Computed values

rev-vdW-DF2 predicts that N2O adsorbed on bare Ru(0001) (coverage 0.99 per nm², intact) (remark: at best metastable, as a reacted form is lower in r2SCAN+rVV10) has a shortest N(adsorbate)-Ru(surface) bond length of 1.99 angstrom.